Calculated properties

Cl4HfI2Tl2 (C2/m) by r2SCAN → shear modulus (Hill average) 5.01 GPa, Young's modulus (Hill average) 13.37 GPa, highest zone-centre vibration of the computed cell 316.1 cm⁻¹, Poisson's ratio (Hill average) 0.335, longitudinal speed of sound in a polycrystal 1.917 km/s, transverse speed of sound in a polycrystal 0.954 km/s
GeNi6Zn2(10-10) surface (P-62m), 11.7 Å film by r²SCAN+rVV10 → density of states within about 0.2 eV of the Fermi level 0.788 states/eV per atom
CdSe (P42/mnm), (110) surface, 7.9 Å film by PBEsol → surface energy 0.30 J/m2
AlC2Nb4P (P-6m2), Ge_Al center, 1 in 4 by r²SCAN+D3(BJ)-ATM → density of states within about 0.4 eV of the Fermi level 0.373 states/eV per atom
Ru4ScSn3(100) surface (I4/mmm), 9.0 Å film by r2SCAN → work function 4.52 eV
HfTe (P-6m2), (11-20) surface, 5.5 Å film by HSE06 (remark: doubtful: it includes the strain energy of another functional's geometry) → surface energy 0.99 J/m2
Bi2LiO6Ru (R3) by HSE06 (remark: not the ground state) → theoretical widest gap near the Fermi level 1.486 eV, theoretical gap between filled and empty levels 1.486 eV, largest spin moment on one atom 2.075 μB
LaPt3Sb (I4mm) by r²SCAN+D3(BJ) → formation energy -0.87 eV/atom
Ba2In6Sn (P-3m1), (10-10) surface, 11.7 Å film by PET-OMat-S (machine-learned potential) → surface energy 0.35 J/m2
AgCuMg3RhY3 (P3), N_i⁰ center, 27-atom cell, from the pure elements by PBEsol → formation energy -1.94 eV
Heusler AlCo2Ti (Fm-3m), Si_Al center, 1 in 8 by r2SCAN → density of states within about 0.4 eV of the Fermi level 0.331 states/eV per atom, spin polarisation near the Fermi level 88.41 %, net spin moment of the cell 9 μB, largest spin moment on one atom 0.878 μB
MoTi5(110) surface (P-1), 7.9 Å film by r²SCAN+SOC → density of states within about 0.2 eV of the Fermi level 1.479 states/eV per atom